When SnAs2 (Pbam) (temperature: 900, bands: hse06, carriers: holes, doping: 19) is calculated with AMSET without the carriers' screening of phonons (r2SCAN's bands fitted to HSE06's, with spin-orbit coupling), the AMSET-calculated hole mobility μh at 900 K is 26 cm² V⁻¹ s⁻¹, the hole mobility μh at 900 K along the second-highest-mobility axis (AMSET) is 15 cm² V⁻¹ s⁻¹, the polar optical phonon (POP) fraction of intrinsic hole scattering at 900 K is 72 %, the Fröhlich scattering rate for holes in the pristine material at 900 K is 42.4 per ps, the AMSET-calculated mobility at 900 K for a hole concentration of 10¹⁹ cm⁻³ is 20 cm² V⁻¹ s⁻¹ and the electrical conductivity σ computed with AMSET for 10¹⁹ cm⁻³ hole doping at 900 K is 33 S/cm.

We ran Slack's formula on r2SCAN's elastic constants on K2SiS4 (P-1) and found that its lattice thermal conductivity at 300 K from the Slack model is 0.9 W/(m·K).

We ran r2SCAN+rVV10 on Tl3TaTe4 (I-43m) and found that its average volume per atom is 35.6 A^3/atom.

When the (01-11) surface plane of Ba3LaAgMn2O9 (P321) is calculated with r2SCAN, the E_surf is 0.94 J/m^2.

We ran r2SCAN+U on FeInO3 (Pnma) and found that its shear modulus G is 82 GPa and its Young's modulus is 216 GPa.

We ran r2SCAN, for the best-conducting or the mean polarisation on Mg15Ti2O14NF4 (Pm) and found that its ħω_p of the lowest plasmon (most conductive polarisation or polarisation average) is 1.29 eV.

When ScZr4N4 (I4/m) is calculated with isotropic Eliashberg theory in r2SCAN, the superconducting Tc within the isotropic approximation to Eliashberg theory is 10.7 K.

When the (021) surface plane of LaCuO3 (Cmme) is calculated with r2SCAN+U, the E_surf is 0.85 J/m^2.

We ran r2SCAN on Ca2Th3P4 (R-3m) and found that its ρ_calc is 5.96 g/cm3, its formation energy with respect to competing phases is 26 meV atom⁻¹, its E_coh is 5.46 eV per atom and its density of states at the Fermi level is 0.56 per eV per atom.

When the (010) surface plane of Rb2K4O (P2_1/m) is calculated with r2SCAN, the E_surf is 0.10 J/m^2.

We ran r2SCAN on the (110) surface plane of Ag2InBTe4 (I-4) and found that its E_surf is 0.25 J/m^2.

We ran r2SCAN on the (211) surface plane of AgAl3 (Pm-3m) and found that its E_surf is 0.82 J/m^2.

When Cu2GaAlTe4 (I-4) is calculated with r2SCAN+rVV10, the average volume per atom is 27.0 A^3/atom.

We ran r2SCAN+U on Fe4O5 (Cmcm) and found that its shear modulus G is 69 GPa and its Young's modulus is 186 GPa.

We ran r2SCAN on bismuth scandium oxide (R3c) and found that its magnetization M is 0.00 Bohr magnetons per atom.

When Ca2Pt3O8 (C2/m) (temperature: 300) is calculated with Boltzmann equation in PET-MAD, on a structure that the potential relaxed and DFT didn't, the off-diagonal fraction κOD/κL at 300 K (phonon Boltzmann transport, MLFF) is 1.06 %, the 4-phonon scattering normalised by total scattering for heat-transporting modes at 300 K (phonon Boltzmann equation, MLFF) is 4.5 %, the phonon mean free path at 50% cumulative lattice thermal conductivity at 300 K (BTE, machine-learning potential) is 58.8 nm, the phonon thermal conductivity along a at 300 K from the BTE with MLIP force constants is 8.85 W/(m·K), the lattice thermal conductivity along the b axis at 300 K from the Boltzmann transport equation with a machine-learning potential is 17.33 W/(m·K) and the phonon thermal conductivity along the c axis at 300 K from the BTE with an ML potential is 18.37 W/(m·K).

We ran strained cells' levels (r2SCAN, without spin-orbit coupling) on Ru2ZnIn4Sn (P4_2/m) (temperature: 600, bands: hse06, carriers: holes, doping: 19) and found that its hole deformation potential is 1.0 eV.

We ran r2SCAN on PaO2Br (Cmcm) and found that its magnetization M is 0.00 Bohr magnetons per atom.

We ran HSE06 on Na2AuP (C2/c) and found that its formation energy from the elements is -0.52 eV per atom.

We ran Boltzmann equation in r2SCAN+rVV10 on sphalerite-type cadmium(II) selenide (temperature: 300) and found that its mean κ_lat at T = 300 K obtained by solving the phonon Boltzmann equation with r2SCAN force constants is 7.12 W/(m·K), its lattice contribution to the thermal conductivity along the least conducting axis at 300 K, calculated by solving the BTE with the r²SCAN functional is 7.12 W/(m·K), its ratio of largest to smallest principal lattice thermal conductivity at 300 K from the phonon Boltzmann equation at the r²SCAN level is 1.00, its mean phonon Γ/ω (r2SCAN+vdW, 300 K) is 2.6 % and its coherence fraction κC/(κP + κC) at 300 K from r2SCAN BTE calculations is 1.74 %. As measured, CdSe (hexagonal, P63mc) has a thermal conductivity of 0.09 W/(cm K).

We ran r2SCAN+rVV10 on PdBi2 (P4/mmm) and found that its magnetization M is 0.00 Bohr magnetons per atom.

We ran r2SCAN+rVV10 on Ag2SeS (P-4m2) and found that its magnetization M is 0.00 Bohr magnetons per atom.

When AgPdCrO4 (P4122) is calculated with r2SCAN+U, the average volume per atom is 11.9 A^3/atom.

When CuMg4O5 (C2) is calculated with r2SCAN+U, the calculated bandgap is 1.60 eV.

We ran strained cells' levels (r2SCAN, without spin-orbit coupling) on Ag2InAlTe4 (I-4) (temperature: 900, bands: hse06, carriers: electrons, doping: 19) and found that its conduction-band deformation potential is 5.4 eV.

When the (10-10) surface plane of Au6SnGe3Si6P12 (R3m) is calculated with r2SCAN (remark: may be polar), the E_surf is 0.85 J/m^2.

When PaCoGe (P6_3mc) is calculated with r2SCAN, the formation energy from the elements is -0.53 eV per atom.

We ran r2SCAN on Hf3B4N (R-3m) and found that its average volume per atom is 10.3 A^3/atom.

We ran r2SCAN+rVV10 on Zn3Si4H4Br6 (P-3m1) and found that its calculated Kane energy parameter of the lowest vertical band-to-band transition is 0.02 eV.

When the (110) surface plane of Fe2CoRh (Fm-3m) is calculated with r2SCAN, the work function is 4.83 eV.

When Cu3FeTa3O12 (R-3) (temperature: 300) is calculated with Boltzmann equation in PET-OMat, on a structure that the potential relaxed and DFT didn't, the mean ratio of phonon linewidth to phonon frequency at 300 K from the Boltzmann equation with MLIP force constants is 1.81 %, the off-diagonal fraction κOD/κL at 300 K (phonon Boltzmann transport, MLFF) is 7.29 %, the 4-phonon scattering normalised by total scattering for heat-transporting modes at 300 K (phonon Boltzmann equation, MLFF) is 6.2 % and the phonon mean free path at 50% cumulative lattice thermal conductivity at 300 K (BTE, machine-learning potential) is 26.8 nm.

We ran r2SCAN on Co6Ni8CuGa (I4/mmm) and found that its bulk modulus B is 203 GPa.